Simulation summary

| Crystal | Symmetry | Case | Theory | Remark | Result | measured |
|---|---|---|---|---|---|---|
| RbZnSb | P-6m2 | - | r2SCAN | - | electron band mass 0.07 m0 | - |
| Mg2CdZnTe4 | P3m1 | - | PBEsol+U | - | hole conductivity effective mass (directional harmonic mean) 0.311 m0 | - |
| lithium bismuthide | Immm | - | LDA | doubtful | hole conductivity effective mass (directional harmonic mean) 0.218 m0 | - |
| ZrNbCO | P4/mmm | at the lattice parameters of ZrNbCN | SCAN+rVV10 | - | near-Fermi-level density of states (DOS, window half-width ≈ 0.2 eV) 0.373 states/eV per atom; mean Fermi speed 7.758 10⁵ m/s | - |
| PtSSe | C2/m | biaxially strained by +1.2% in the (100) plane | optPBE-vdW | - | atomic volume 22.8 Å³ per atom | - |
| InAsO3 | R3m | - | TM | - | atomic volume 15.6 Å³ per atom | - |
| Mn | Pm-3n | - | PBEsol+SOC | - | near-Fermi-level density of states (DOS, window half-width ≈ 0.4 eV) 1.665 states/eV per atom | - |
| SrCaS2O8 | P-3m1 | - | r2SCAN | - | atomic volume 14.8 Å³ per atom | - |
| In3GaP3Sb | Pmm2 | - | PBEsol | without LO-TO splitting | highest optical phonon frequency at Γ 332 cm⁻¹ | - |
| TiNiSi | P63mc | - | PET-OMat-S (machine-learned potential) | - | lowest optical phonon frequency at Γ (imaginary shown as negative) 163.0 cm⁻¹ | - |
| In3RhGa2 | Immm | - | HSE06 | - | computed bandgap energy 0.00 eV | - |
| AlBN2 | Pmn21 | biaxially strained by -1.5% in the (001) plane | PBEsol | - | atomic volume 7.8 Å³ per atom | - |
| HfCu4Zn | F-43m | - | PBEsol | - | formation energy from the elements -0.17 eV per atom | - |
| SrCaAg2Cu2Si4 | C222 | - | r2SCAN | - | formation energy from the elements -0.32 eV per atom | - |
| SrAlAgSn2 | I-4m2 | - | PBEsol | without LO-TO splitting | highest optical phonon frequency at Γ 234 cm⁻¹ | - |
| BaCdOSe | P63mc | -0.75% biaxial strain in the (0001) plane | PBEsol | without LO-TO splitting | highest optical phonon frequency at Γ 503 cm⁻¹ | - |
| B2 nickel monoaluminide | Pm-3m | - | PBEsol | - | length of lattice vector a 2.863 angstrom; mass per unit volume 6.065 g cm⁻³; mean NN distance 2.479 angstrom; average bond length from Ni to its 8 closest atoms 2.479 angstrom | a = 2.89 Å (CsCl type, phase in Cr-NiAl eutectic), density 5.9 g/cm³ (B2) |
| Si4GeSn3 | P-43m | - | PET-OMat-S (machine-learned potential) | - | B_0 56 GPa | - |
| Sr2Ru2NiIrAs4 | C222 | -3.6% biaxial strain in the (010) plane, other dimensions held | PET-OMat-S (machine-learned potential) | - | lowest optical phonon frequency at Γ (imaginary shown as negative) -28.48 cm⁻¹ | - |
| CoNiP | P4/nmm | - | PBEsol | doubtful: the average over energy may be far from the value at the Fermi level itself, and can even change the other way | near-Fermi-level density of states (DOS, window half-width ≈ 0.4 eV) 0.360 states/eV per atom | - |
| HgHf2Ti | P4/mmm | - | HSE06 | - | atomic volume 20.5 Å³ per atom | - |
| Sc2Co3Pt | R-3m | - | r2SCAN | without LO-TO splitting | highest optical phonon frequency at Γ 322 cm⁻¹ | - |
| Ga4As2BiP | I-4 | biaxially strained by +1.6% in the (110) plane | r2SCAN | - | strain energy per atom 5.458 meV atom⁻¹; average in-plane normal stress (+ tensile, − compressive) 2.219 GPa | - |
| Tl2ZrCl4I2 | C2/m | - | rSCAN | - | hole conductivity effective mass (directional harmonic mean) 0.797 m0 | - |
| R-niobium pentoxide | C2/m | under uniaxial strain of +1% in the [010] direction | G0W0+BSE | - | E_B of the lowest-lying direct exciton 1.036 eV; refractive index at λ = 589 nm from the Bethe–Salpeter equation 2.255 | unstrained Nb2O5 (B, C2/c): refractive index 2.64 (at 632.8 nm) |
| SrCa3O4 | Pm-3m | - | r2SCAN | without LO-TO splitting | highest optical phonon frequency at Γ 406 cm⁻¹ | - |
| RbTlSn2Cl6 | R3 | - | PBEsol | - | mass per unit volume 3.823 g cm⁻³; mean NN distance 2.759 angstrom; length of lattice vector a 7.870 angstrom; unit-cell parameter c 17.98 angstrom; mean bond length between the Sn site and its 6 nearest neighbours 2.831 angstrom | - |
| ZnIn4Sb4S | R3m | - | LDA | doubtful: it includes the strain energy of another functional's geometry | formation energy from the elements -0.12 eV per atom | - |
| Mg5ZnTe6 | P-31m | -2% uniaxial strain along [0001] | SG4 | - | lowest optical phonon frequency at Γ (imaginary shown as negative) 46.17 cm⁻¹ | - |
| InGa6AlN8 | P-42m | - | PET-OMAD-S (machine-learned potential) | - | average κ_L at 300 K 57.85 W/mK; phonon thermal conductivity perpendicular to the c-axis at 300 K 62.36 W/mK; lattice thermal conductivity in the c direction at 300 K 48.83 W/mK; average κ_L at 300 K (isotopically pure) 60.82 W/mK | - |
| CdZrNi2 | P4/mmm | - | GAM | - | bulk resistivity × MFP, directional mean 10.05 10⁻¹⁶ Ω m²; ρ_0λ within the basal plane 10.90 10⁻¹⁶ Ω m²; ρλ along the c-axis 8.688 10⁻¹⁶ Ω m²; Poisson's ratio ν_H in the Hill approximation 0.284; longitudinal sound velocity v_l (polycrystalline) 4.602 km s⁻¹; S-wave velocity of the polycrystalline material 2.528 km s⁻¹ | - |
| In3Al2N2Sb3 | R3m | - | MACE-MPA-0 (machine-learned potential) | - | B_0 56 GPa | - |